Simulation summary

TiPd4Au4 in I4/mmm | r2SCAN | optical absorption per unit volume of a small spherical particle in water between 400 and 700 nm 12 μm²/μm³ | optical absorption per unit volume of a small spherical particle in water between 700 and 1350 nm 3.1 μm²/μm³
Fr2NaMgF6 in Fm-3m | r2SCAN | DOS at EF with SOC 1.11 per eV per atom
IrPt in R-3m | r2SCAN | free-carrier plasma energy without interband screening 7.95 eV | smallest principal Drude plasma energy ħω_p 7.06 eV | localised surface plasmon Q factor (−ε1/ε2) for 633 nm light 0.95 | percentage of solar radiation absorbed by an opaque slab 19 % | T_vis of a 10 nm film 13 % | spectral extent of optical hyperbolicity 0.00 eV
BaMnO2I in Cmcm | HSE06 | theoretical energy gap 3.92 eV